crystal & system & functional & remark & ¹⁷O C_Q [MHz] & EFG tensor asymmetry \\
\hline
amorphous In-Ga-Zn-O (In:Ga:Zn = 10:1:1) & O atom (bonded to 3 In and 1 Ga at 1.89 to 2.29 Å), no defects, quench #2 & DFT (r2SCAN) & such values missed their lab check; a learned potential made the glass & -2.03 & 0.51 \\